DFT results

Calculations on Hf3ScAs2 [P-4m2] with PET-OMat-S (machine-learned potential) yield a volume of 19.2 Å³ per atom.